Simulation summary

| formula | system | theory | remark | core-level O 1s binding-energy shift (relative to O bonded to C and Si in gaseous Si(OEt)4) [eV] |
|---|---|---|---|---|
| amorphous InGaZnO₄ with 6.9 OH groups/nm² | O atom (bonded to C and Si, and to Ga of the surface) of intact adsorbed Si(OEt)4, adsorbed at a surface density of 0.86 × 10¹⁴ per cm² | PBEsol ΔSCF on r2SCAN+rVV10 geometries | not checked against measurements; one small patch, and a learned potential made the glass; the surface is metastable, as it has a lower form; partly dissociated, with a bond stretched by over 18%; a bond of the surface opens | -1.05 |